Calculated properties

When gaseous IrCl3(OH)⁺ (singlet, cation of: trichloro(hydroxo)iridium) is calculated with ωB97X-D3(BJ), the largest Cl–Ir–O bond angle is 119 deg.